First-principles data

a-InGaZnO4 (cooling rate 270 K/ps), random atom, pristine by HSE06 ΔSCF on r2SCAN geometries (remark: not checked against measurements; a learned potential made the glass) => 1-sigma scatter of the zinc 2p core-electron binding energy shift (ΔCEBE) across 16 sites 0.29 eV
a-In–Ga–Zn–O with cation ratio In:Ga:Zn = 5:1:6, metal with a share of the trapped electrons at an O vacancy holding one H (charge -1; with two electrons trapped on metals) by HSE06 ΔSCF on r2SCAN geometries (remark: not checked against measurements; a learned potential made the glass; most sites may ionize in a larger cell; most sites are probably less stable than at charge +1) => intersite spread in the chemical shift of the Zn 2p photoelectron binding energy (1σ, restricted to the 5 sites where that atom is Zn) 0.19 eV